Calculated properties

* Ru3As2P4 (space group Pnnm): r²SCAN ρ 6.95 g cm⁻³, decomposition energy (negative if stable) 8 meV/atom, atomization energy per atom 4.84 eV per atom
* tetragonal CrHfF₆ (space group I4/mmm): r²SCAN ρ 4.15 g cm⁻³, decomposition energy (negative if stable) 53 meV/atom, atomization energy per atom 5.42 eV per atom